* an O vacancy in amorphous In-Hf oxide (In:Hf = 5:1), mean over sites: r2SCAN meta-GGA (remark: a learned potential made the glass; not checked against measurements) lowest one-hop vacancy diffusion barrier, q = +2 0.53 eV
* fluorine substituting for oxygen in amorphous indium gallium zinc oxide (In:Ga:Zn = 1:1:2), mean over sites: r2SCAN meta-GGA (remark: a learned potential made the glass; not checked against measurements; a lower hop is often missed; one hop doesn't show how mobile it is; the sites that gave a value needn't be typical) lowest barrier to a single site-to-site hop of F, q = +1 1.56 eV
* Cl interstitial in amorphous In-Ga-Zn-O (In:Ga:Zn = 1:3:2), mean over sites: HSE06 hybrid DFT (remark: a learned potential made the glass; not checked against measurements; a lower hop is often missed; one hop doesn't show how mobile it is) lowest barrier to a single site-to-site hop of Cl, q = -1 1.34 eV
* an O vacancy holding one H in amorphous In-Al oxide (In:Al = 2:1), mean over sites: HISS (remark: a learned potential made the glass; not checked against measurements) lowest single-hop barrier from metal-bound H to hydroxyl, charge state +1 1.31 eV
* interstitial F in amorphous In-Zn oxide (In:Zn = 1:2), mean over sites: HSE06 hybrid DFT (remark: a learned potential made the glass; not checked against measurements; a lower hop is often missed; one hop doesn't show how mobile it is) lowest barrier to a single site-to-site hop of F, q = -1 0.98 eV
* V_O in a-In-Ga-Zn-O (In:Ga:Zn = 3:1:2), mean over sites: HISS (remark: a learned potential made the glass; not checked against measurements; only 10 of 28 sites gave a value; in r2SCAN it would probably ionise first at most sites; a larger cell would probably lower r2SCAN's barrier at most sites) lowest one-hop vacancy diffusion barrier, q = 0 2.13 eV
* amorphous indium zinc oxide (In:Zn = 1:3 in atomic ratio) with interstitial chlorine, mean over sites: r2SCAN meta-GGA (remark: a learned potential made the glass; not checked against measurements; a lower hop is often missed; one hop doesn't show how mobile it is) lowest barrier to a single site-to-site hop of Cl, q = -1 1.29 eV
* an O vacancy holding one H in amorphous In-W-Zn oxide (In:W:Zn = 3:1:2), mean over sites: r2SCAN meta-GGA (remark: a learned potential made the glass; not checked against measurements) lowest single-hop barrier from metal-bound H to hydroxyl, charge state +1 1.02 eV, lowest single-jump barrier, M–H → M′–H, charge +1 1.26 eV